Q: What does ωB97M-V/SMD//B3LYP-D4 give for the third intermediate in the aqueous cleavage of the Si-Si bond of SiF3-SiF3 (a cluster model of silicon) by F⁻ (3 further explicit waters, etchant at 1 mol/L, associative path; at this point: with the bond broken and a new group on the center)?
A: The IAO partial charge of the central Si is 2.08 e, the IAO atomic charge on the departing Si atom is 0.96 e and the Si–O Wiberg index for the newly created bond is 0.58.

Task: estimate the ωB97M-V/SMD//B3LYP-D4 result for the third transition state in the aqueous cleavage of the Si-Si bond of Si(OH)3-Si(SiH3)(GeH3)2 (a cluster model of SiGe) by HF (3 further explicit waters, etchant at 1 mol/L, associative path; at this point: H transfer).
Answer: IAO partial charge of the central Si 2.00 e and IAO atomic charge on the departing Si atom -0.34 e